Computed values

Formula  Symmetry  Theory  Aggregate compressional wave velocity V_P [km s⁻¹]  Isotropic aggregate V_S [km s⁻¹]  Elastic-constant Debye temperature T_D [K]  experiment
MnFe8Pd3  Pmmm  r²SCAN  5.378  2.722  384.9  -
BaB6  Pm-3m  PET-OMat-S (machine-learned potential)  8.282  5.414  790.3  Debye temperature 824 K